Formula & Symmetry & Case & Method & Theoretical band gap [eV] \\
\hline
PbCd$_{5}$S$_{2}$Se$_{4}$ & Cm & -1.5% axial strain in the [010] direction & PBE0 & 2.18 \\